First-principles data

- reaction HI* → H* + I* on Ir(111) precovered with 1.9 hfac per nm², 1.61 nm² cell, hfac: hexafluoroacetylacetonate: harmonic transition-state theory on r²SCAN+rVV10//rev-vdW-DF2 (remark: the same calculation in rev-vdW-DF2 missed its lab check on clean surfaces' barriers; the saddle is mainly another motion than the bond's breaking) base-10 logarithm of the forward reaction rate constant in s⁻¹ at 200 °C 12.2, base-10 logarithm of the forward reaction rate constant in s⁻¹ at 300 °C 12.3, base-10 logarithm of the forward reaction rate constant in s⁻¹ at 400 °C 12.3, 300 °C reverse rate constant per site at unit coverages, log10(k/s⁻¹) -2.5
- decomposition of surface-bound CH$_3$CH$_2$I to surface-bound CH$_3$CHI and H on Rh(111) with 9.9 coadsorbed F atoms per nm², surface cell area 1.01 nm²: harmonic transition-state theory on rev-vdW-DF2 (remark: this method missed its lab check on clean surfaces' barriers) base-10 logarithm of the forward reaction rate constant in s⁻¹ at 200 °C 5.3, base-10 logarithm of the forward reaction rate constant in s⁻¹ at 300 °C 6.5, base-10 logarithm of the forward reaction rate constant in s⁻¹ at 400 °C 7.4
- the reaction Ru(EtCp)(dmpd)* → Ru(cyclo[C(CH2CH3)CCHCHCH])(dmpd)* + H* on Ru(10-15), dmpd: 2,4-dimethylpentadienyl: harmonic transition-state theory on rev-vdW-DF2 (remark: this method missed its lab check on barriers; the barrier may be far too high, as the path may not begin at the reactant's lowest pose; no saddle, as the path falls straight to the products) base-10 logarithm of the forward reaction rate constant in s⁻¹ at 200 °C 9.9, base-10 logarithm of the forward reaction rate constant in s⁻¹ at 300 °C 10.4, base-10 logarithm of the forward reaction rate constant in s⁻¹ at 400 °C 10.7